First-principles data

When Ga3TeSe2 [Cm] is calculated with MACE-MPA-0+D3(BJ) (machine-learned potential), the polycrystalline shear modulus in the Voigt-Reuss-Hill approximation is 19.74 GPa and the Young's modulus (Voigt–Reuss–Hill average) is 49.63 GPa.

When PtNiSi2 [Pm] (+4.5% shear strain between [100] and [010]) is calculated with r²SCAN, the calculated band gap Eg is 0.0 eV.

We ran GGA-PBEsol on a 2D sheet of GeS (ε_biax = +2.4% in plane) and found that its ionization potential is 4.9 eV.

When a sheet of BiSbTe3 is calculated with r²SCAN, the electron affinity χ is 4.4 eV.

We ran PBE+D3(BJ) on orthorhombic SrPbAsBr [Pmm2, orthorhombic] and found that its lattice parameter a is 4.290 Å, its lattice parameter b is 5.124 Å, its unit-cell parameter c is 7.653 Å, its mass per unit volume is 4.439 g/cm3, its mean nearest-neighbor separation is 2.873 Å and its minimum distance from As to its nearest neighbors is 2.789 Å.

We ran GGA-PBE on tetragonal gold indium antimonide Au2InSb [P4/mmm, tetragonal] and found that its average Fermi velocity is 8.939 10⁵ m/s.

We ran EAM (force field) on orthorhombic MoFe intermetallic [Cmme, orthorhombic] (uniaxially strained by -1% along [100]) and found that its average volume per atom is 14 Å³ per atom.

When orthorhombic SnGeO4 [Cmmm, orthorhombic] (uniaxially strained by -0.75% along [010]) is calculated with r²SCAN, the strain energy Es is 0.968 meV/atom and the σ_uniaxial (tensile > 0) is -3.416 GPa.